Calculated properties

We ran HSE06 on the Au_Ga defect in luzonite-type Ga0.75Al0.25As (alloy with an ordered atomic arrangement) and found that its lower limit of the stable charge states is -2 e.
When an O atom (bonded to 1 Ga and 2 Zn; 1.74 Å from the defect) at interstitial H (charge -1; as a hydroxyl; nearest metals Zn at 2.5 Å, Zn at 2.6 Å, Ga at 2.6 Å, Zn at 2.7 Å and Zn at 3.0 Å) in amorphous indium gallium zinc oxide with an atomic ratio of In:Ga:Zn = 5:1:6 is calculated with LAK on r2SCAN geometries (remark: such values missed their lab check; a learned potential made the glass; it may ionize in a larger cell; metals trap two of the electrons, and in HSE06 such forms are almost never as stable as charge +1; includes a lasting rearrangement of the glass), the ¹⁷O NMR quadrupolar coupling parameter C_Q is 4.04 MHz.
We ran HSE06 ΔSCF on r2SCAN+rVV10 geometries on a surface Ge atom (bonded to 3 Ge, and to C of the adsorbate; 1.6 Å below the adsorbate-free surface's top heavy atom) beside reacted InMe3 (split into C2H6In (on O) and CH3 (on Ge)) on (OH + H)/Ge(100)-(2×1) (one pair per dimer, all OH on one side of the row) (areal coverage of 0.78 per square nanometer) (remark: its lab check passed, but had no case like this; a 3p hole stands in for the 3d one; other products may be lower) and found that its Ge 3d5/2 core-level binding energy (CLBE, from the surface's pre-adsorption vacuum level, aligned to one measured peak) is 34.10 eV and its binding energy offset of the germanium 3d5/2 photoemission peak from the substrate's own peak is 0.15 eV.
When the (Pt_Si + Ge_Si) complex in diamond cubic Si (M_tot = 0 μ_B at q = +2, M_tot = 1 μ_B at q = +1) is calculated with HSE06 (remark: the pair isn't bound at some charges; such values missed their lab check), the Franck–Condon shift d_FC in charge state +2, from the geometry of charge state +1 is 0.13 eV, the Huang–Rhys factor S for relaxation in charge state +2 from the geometry of charge state +1 is 8.9, the energy of the effective phonon mode at charge +2, 1D configuration coordinate for the +2/+1 transition is 15 meV, the Franck–Condon shift d_FC in charge state +1, from the geometry of charge state +2 is 0.14 eV, the Huang–Rhys factor S for relaxation in charge state +1 from the geometry of charge state +2 is 9.5 and the energy of the effective phonon mode at charge +1, 1D configuration coordinate for the +2/+1 transition is 15 meV.
When V migration by the vacancy mechanism in MoSi2 [I4/mmm] (on Mo's site, paired with a vacancy of Mo) is calculated with optB86b-vdW on r2SCAN geometries (remark: not checked against measurements; may not be converged with the cell's size), the E_b(solute–vacancy), with E_b > 0 for attraction is 0.00 eV.
When gaseous O3 (name: ozone) is calculated with binary-encounter-Bethe (BEB) theory on G0W0 levels//ωB97X-D3(BJ) (remark: not checked against measurements; spin-contaminated), the total electron impact ionisation cross-section at 200 eV is 3.99 Å², the total electron impact ionisation cross-section at 500 eV is 2.59 Å² and the total electron impact ionisation cross-section at 1000 eV is 1.64 Å².
We ran r2SCAN on r2SCAN+rVV10 geometries on a surface Ti atom (bonded to 5 O, and to O of the adsorbate; 1.6 Å below the adsorbate-free surface's top heavy atom) beside intact adsorbed EtOH on (001)-oriented anatase TiO2 after surface hydroxylation (4.7 × 10¹⁴ terminal OH groups/cm²) (areal coverage of 0.78 per square nanometer) (remark: the real surface's full reconstruction is left out) and found that its Bader charge on Ti in the ground state is 2.34 e and its Bader charge on Ti in the core-hole state, including the charge of the hole is 2.14 e.
We ran r2SCAN on HSE06 geometries on the Zn_Si defect in 3C-SiC (3C polytype, charge -1, spin 1/2, about C3v symmetry, nucleus: C with 3 Si at 1.86 Å and 1 Zn at 2.19 Å, with the most spin) and found that its net unpaired spin inside the atomic Voronoi polyhedron is 0.472 electrons.
When the (Si_C + Mg_C) complex in C [Fd-3m, #227] (minimum-energy configuration at every charge state) is calculated with DD-r2SCAN, the relaxation volume (charge state -1, electron reservoir at the VBM) is 16.6 Å³, the relaxation volume at charge -1, Fermi level at the bottom of the conduction band is 15.7 Å³, the lower bound over defect orientations of the formation energy change per unit tensile biaxial strain in the (001) plane, charge -1, Fermi level at VBM is -898 meV/%, the maximum dE_f/dε over defect orientations for biaxial tensile strain in the (001) plane, q = -1, E_F at the VBM is -809 meV/%, the lowest slope of formation energy vs. tensile strain among defect orientations, uniaxial stress along [110], charge -1, Fermi level at the valence band maximum is -510 meV/% and the max. dE_f/dε over orientations (uniaxial stress ∥ [110], tensile ε > 0, q = -1, E_F = E_VBM) is -290 meV/%.
We ran r2SCAN with HSE06 band edges on interstitial Ar in FeSi-type RuSi [P213] (remark: an unsure finite-size correction; a lower state may be missing; spin-orbit coupling matters here, and is left out; the carriers may be the host's own; a level near a band edge may be too shallow; a charge may not be stable; this method missed its lab check) and found that its (2+/1+) thermodynamic transition level above the valence band edge is 0.42 eV and its (2+/1+) thermodynamic transition level below the conduction band edge is 0.32 eV.
When cubic TaN(100), bare before modification, with each of 2.6 N per nm² replaced by 2 O (simulation cell with a 0.77 nm² cross-section parallel to the surface) is calculated with r2SCAN+rVV10 (remark: a rebuilt layer, which a real surface needn't reach; from a provisional projection; r2SCAN+rVV10's magnetism here may be an artefact; the starting surface has a lower form), the arithmetic mean of the O-Ta ICOHP over added O atoms bonded to 2 Ta is -7.03 eV and the mean ICOBI per O–Ta bond, added O with 2 Ta neighbors is 0.90.
We ran r2SCAN+rVV10 on the band of the rock of CH3 bonded to Si (the highest in wavenumber of 3 such; 3 modes per cell) at the reacting site after the step N-H* + SiMe3(NMe2) → N-SiMe3* + HNMe2 on aminated monoclinic HfO2(001), with 3.8 bridging NH2 and 3.8 bridging OH per nm² (1.1 nm² cell) (remark: such values missed their lab check in r2SCAN+rVV10; the product may have lower forms) and found that its position of the band's lowest-lying mode in the harmonic approximation is 845 1/cm and its position of the band's highest-lying mode in the harmonic approximation is 880 1/cm.
When gaseous Zr(NHtBu)(OMe)3 (name: (tert-butylamido)trimethoxozirconium) is calculated with binary-encounter-Bethe (BEB) theory on Hartree-Fock orbitals with an ωB97M-V threshold (remark: not checked against measurements), the total electron impact ionisation cross-section at 10 eV is 0.369 Å², the total electron impact ionisation cross-section at 12 eV is 0.839 Å², the total electron impact ionisation cross-section at 15 eV is 3.11 Å², the total electron impact ionisation cross-section at 20 eV is 8.99 Å², the total electron impact ionisation cross-section at 30 eV is 18.4 Å² and the total electron impact ionisation cross-section at 50 eV is 26.9 Å².
We ran HSE06 on the (Zn_Al + Mg_Al) complex in wurtzite AlN (charge +1, spin 3/2, about C1 symmetry, nucleus: Zn with 4 N at 1.92 to 2.07 Å, part of the defect, 4.92 Å from the atom with the most spin) (remark: the ground state is unsure) and found that its ⁶⁷Zn quadrupolar coupling constant C_Q is -36.5 MHz, its asymmetry parameter η is 0.40, its net unpaired spin inside the atomic Voronoi polyhedron is 0.100 electrons, its net s-electron spin within the atom's projector augmented-wave sphere is -0.029 electrons, its PAW-sphere p spin population of the atom is 0.050 electrons and its N_d↑ − N_d↓ in the atom's PAW sphere is 0.095 electrons.
We ran r2SCAN+rVV10 on Sb_2 cluster on the clean TiC(100) surface (most stable of the structures adsorbed flat) and found that its r_min(Sb-Sb) within the cluster is 2.87 Å, its min. distance to a surface carbon atom is 2.14 Å, its overall charge state of the cluster from Bader charge analysis is 0.30 e, its net Hirshfeld spin moment of the cluster is 0.0 μB and its binding energy of the cluster to the surface, relative to the free cluster in the same frozen geometry (positive if bound) is 4.32 eV.
We ran rev-vdW-DF2//r2SCAN+rVV10 on the etch step *OH + *OH → *O + H2O(g) (H2O forming from OH and a neighbouring OH; once the site has reacted with 2 HBr) on bare wurtzite ZnO(10-10) (1.34 nm² cell) (remark: not checked against measurements; a higher saddle may lie on the way; includes a rearrangement after desorption; the initial surface may have a lower form) and found that its overall energy barrier (largest increase from any state to a subsequent one, including desorption) is 2.02 eV.